1. Ni-Zn-Ga compound Ni4Zn5Ga (space group C2/m): DFT (r2SCAN) electron occupation of the 4p subshell per gallium atom 2.9, occupied Ga 4p band centre relative to E_F -3.99 eV
2. La-In compound La7In3 (space group Immm): DFT (r2SCAN) electron occupation of the 5d subshell per lanthanum atom 2.2, occupied La 5d band centre relative to E_F -1.15 eV, electron occupation of the 4f subshell per lanthanum atom 0.1, occupied La 4f band centre relative to E_F -0.77 eV, electron occupation of the 5s subshell per indium atom 1.2, occupied In 5s band centre relative to E_F -5.21 eV
3. ZnScCrO4 (zinc scandium chromium oxide) (space group Imma): r2SCAN+U electron occupation of the 3d subshell per zinc atom 9.9, VBM-referenced center of mass of the occupied Zn 3d partial DOS -5.00 eV, electron occupation of the 3d subshell per scandium atom 1.2, VBM-referenced center of mass of the occupied Sc 3d partial DOS -3.53 eV, electron occupation of the 3d subshell per chromium atom 4.1, VBM-referenced center of mass of the occupied Cr 3d partial DOS -2.04 eV
4. La(SeH)2Cl (space group P21/m): DFT (r2SCAN) electron occupation of the 5d subshell per lanthanum atom 1.6, electron occupation of the 4f subshell per lanthanum atom 0.2, VBM-referenced center of mass of the occupied La 4f partial DOS -1.82 eV, electron occupation of the 1s subshell per hydrogen atom 0.6, VBM-referenced center of mass of the occupied H 1s partial DOS -4.66 eV, electron occupation of the 4p subshell per selenium atom 4.5